Computed values

With HSE06 ΔSCF on r2SCAN+rVV10 geometries, we obtain for a C atom (in CH3; bonded to 3 H, and to O of the surface) of reacted CH2 (turned into CH3 (with H from the slab, on O)) on hydroxylated α-Al2O3 (0001) facet with bridge-bonded OH at a surface concentration of 15.3/nm² (coverage = 0.73/nm2) (remark: not checked against measurements; other products may be lower) an E_B(C 1s) − E_B(C 1s of C bonded to 4 H in gas-phase CH4) of -0.54 eV.
With r2SCAN, we obtain for Na on Si's site in GeSi3 [P-4m2] (an ordered alloy, on the 2g site with 2 Si + 2 Ge neighbours at a mean 2.38 Å) a nearest-neighbor Na-Si distance (charge state +1) of 2.66 Å, a displacement of Na from the lattice site in charge state +1 of 0.74 Å, a nearest-neighbor Na-Ge distance (charge state -2) of 2.73 Å and a displacement of Na from the lattice site in charge state -2 of 1.01 Å.